Computed values

Calculations on InB₃As₂Sb₂ (P-4m2) (lattice parameters set to InB₃P₂Sb₂ values) with DFT-PBEsol (remark: without LO-TO splitting) yield a highest-frequency Γ mode without LO–TO splitting of 653 1/cm. With hybrid DFT (HSE06), we obtain for SrSnS₂ (P4/mmm) an effective mass of electrons of 0.09 mₑ.